Computed values

r²SCAN predicts that SrLuCuSe$_{2}$S in Cmcm has an energy offset between the first and second valence bands of 0.01 eV.